DFT results

| compound | system | theory | remark | result |
|---|---|---|---|---|
| orthorhombic Pca2_1 Hf$_{0.5}$Zr$_{0.5}$O$_2$ with Y and Ti on 6.25% and 3.12% of the cation sites and compensating V_O on 1.56% of the O sites | zero stress, single Zr$_{15}$Hf$_{14}$Y$_2$TiO$_{63}$ SQS cell, homogeneous polarization switching with polar and spacer layers interchanged | r2SCAN+rVV10 | - | volume per cation site (at the transition state) 33.65 Å³; calculated band gap (at the transition state) 3.19 eV |
| hydroxyl-covered monoclinic ZrO$_2$($\bar{1}$11) with 4.5 bridged OH groups per nm² | band of the bend of OH bonded to two Zr (the higher in wavenumber of 2 such; 6 modes per cell), computational cell 1.3 nm² in area | PBEsol | not checked against measurements; rough, from few k-points | infrared intensity (per cell, summed over both in-plane directions) 790 km/mol |
| the gas-phase ion-pair formation e⁻ + FeBr2(CO)2 → FeBr2(CO)⁻ + CO⁺ + e⁻ | - | r2SCAN-D4//ωB97X-D3(BJ) | not checked against measurements | thermochemical threshold energy at 0 K 11.74 eV |
| amorphous In-Ga-Zn oxide (In:Ga:Zn = 2:1:2) | In atom (bonded to 5 O; to 6 O without the defect; 3.13 Å from the defect) at an O vacancy (charge +2; the missing O was bonded to 2 Ga and 1 Zn; nearest metals Zn at 2.1 Å, Ga at 2.3 Å, Ga at 2.8 Å, Zn at 3.1 Å and In at 3.1 Å) | r2SCAN | such values missed their lab check, which had only other elements; a learned potential made the glass | quadrupole coupling C_Q of ¹¹⁵In -263 MHz; field-gradient asymmetry η 0.09 |
| the gas-phase dissociative ionization e⁻ + TaO(OMe) → Ta(OMe)⁺ + O + 2 e⁻ | - | ωB97M-V//ωB97X-D3(BJ) | not checked against measurements; spin-contaminated; a ground state's spin is unsure | thermochemical threshold energy at 0 K 14.65 eV |
| gaseous GeI | name: iodogermylidyne radical | B2GP-PLYP-D3(BJ)//ωB97X-D3(BJ) | not checked against measurements; probably a little low, as the bonds to iodine come out too short | vertical electron affinity 1.24 eV; anion vertical detachment energy 1.52 eV |
| the gas-phase ion-pair formation e⁻ + MoHCl2 → MoCl2⁺ + H⁻ + e⁻ | - | B2GP-PLYP-D3(BJ)//ωB97X-D3(BJ) | not checked against measurements | thermochemical threshold energy at 0 K 10.46 eV |
| the gas-phase dissociation InBr3(thf)⁺ → InBr2(thf) + Br⁺ | thf: tetrahydrofuran | ωB97M-V//ωB97X-D3(BJ) | not checked against measurements | dissociation energy at 0 K 5.84 eV |
| adsorbed PF$_2$ on Al/Rh-terminated RhAl(110) | - | r2SCAN+rVV10//rev-vdW-DF2 | the same calculation in rev-vdW-DF2 missed its lab check | formation energy (against HF(g), PH3(g) and H2(g)) -2.78 eV |
| CN-covered Si-terminated PtSi(011) (cell axes b < a < c) | slab area 1.58 × 10⁻¹⁴ cm² per cell | rev-vdW-DF2 | the surface itself rearranges | work function (5.7 per nm²) 7.70 eV; mean Bader charge per adsorbate (5.7 per nm²) -0.77 e; work function (6.3 per nm²) 7.91 eV; mean Bader charge per adsorbate (6.3 per nm²) -0.72 e |
| NaCl-type AlN with Y substituting 16.7% of the cations | zero external stress, random alloy modelled by one Al$_{40}$Y$_8$N$_{48}$ SQS | r2SCAN+rVV10 | - | volume per cation site 18.90 Å³ |
| Mg:HfO$_2$ in the non-polar Pbcn phase, with Mg on 3.12% of cation sites and compensating V_O on 1.56% of O sites | epitaxially strained to the (001) plane of the polar phase at -2% biaxial strain, in its own lowest-energy orientation, single Hf$_{31}$MgO$_{63}$ SQS | r2SCAN | not checked against measurements | shortest edge of the pseudocubic cell 4.927 Å; middle edge of the pseudocubic cell 5.134 Å; longest edge of the pseudocubic cell 5.744 Å |
| gaseous SiCl3(NiPr2) | name: trichloro(diisopropylamino)silane | ωB97M-V without VV10//ωB97X-D3(BJ) | - | dipole moment 3.00 D |
| amorphous InGaZnO$_4$ (a-InGaZnO$_4$) | In atom (bonded to 6 O; 3.89 Å from the defect) at an O vacancy holding one H (charge +1; as H on metal; the missing O was bonded to 2 In and 2 Zn; nearest metals Zn at 1.9 Å, In at 2.0 Å, In at 2.4 Å, Zn at 2.5 Å and Zn at 3.8 Å) | HSE06 on r2SCAN geometries | such values missed their lab check, which had only other elements; a learned potential made the glass | quadrupole coupling C_Q of ¹¹⁵In 296 MHz |
| clean W(110) | reaction [C3H7O]* + Mo(CO)6 → [C3H7O]Mo(CO)5* + CO at a full inhibitor layer of isopropanol (bound by iPrOH → C3H7O* + ½ H2; 4.0 per nm²), 1.48 nm² of surface per supercell | rev-vdW-DF2//r2SCAN+rVV10 | not checked against measurements | reaction energy (from the separated reactants to the separated products) 0.50 eV |
| clean Ru(0001) | surface Ru atom (bonded to H and 9 Ru, and to C of the adsorbate; 0.1 Å above the adsorbate-free surface's top heavy atom; one of 2 alike) beside the adsorbed product of the step Ru(EtCp)2 → C14H17Ru* + H* (Ru(EtCp)2 dissociates at a C-H bond of an ethyl's CH3), coverage 0.99 × 10¹⁴ cm⁻² | r2SCAN on r2SCAN+rVV10 geometries | the product may have lower forms | Bader charge of Ru (ground state) 0.17 e; Bader charge of Ru (with the core hole, counting its charge) -0.15 e |